As2O3 in R3m, uniaxially strained by -3% along [1-100] by DFT (LDA) (remark: doubtful: it relaxed to a cell whose proportions differ from the given one's by over 8%) → hole effective mass (harmonic mean over directions) 0.657 mₑ, strain energy E_s 5.958 meV per atom, axial stress under uniaxial loading (tensile positive) -3.863 GPa
MoO9Sr3Y2 in P-3m1 by DFT (r2SCAN) (remark: doubtful: two programs disagree under PBEsol) → hole effective mass (harmonic mean over directions) 1.341 mₑ
ordered Sn0.125Ge0.125Si0.75 in I-4, +2.4% equibiaxial strain in (100), other strain components zero by r²SCAN-L → hole effective mass (harmonic mean over directions) 0.174 mₑ
CSe in Pnma, external pressure of 1 GPa by r²SCAN+D3(BJ) → hole effective mass (harmonic mean over directions) 1.520 mₑ
ordered Hf0.75Zr0.25S2 in R-3m, uniaxially strained by +3.6% along [1-100] by r²SCAN+D3(BJ) → hole effective mass (harmonic mean over directions) 0.884 mₑ, strain energy E_s 12.21 meV per atom, axial stress under uniaxial loading (tensile positive) 4.793 GPa
O2Si in P21/c by rev-vdW-DF2 → hole effective mass (harmonic mean over directions) 3.232 mₑ
Lu2SSe2 in C2/m, C2/m order by PBEsol+D3(BJ) → hole effective mass (harmonic mean over directions) 0.348 mₑ
O4SiTi in F-43m by DFT (r2SCAN) (remark: doubtful) → hole effective mass (harmonic mean over directions) 1.657 mₑ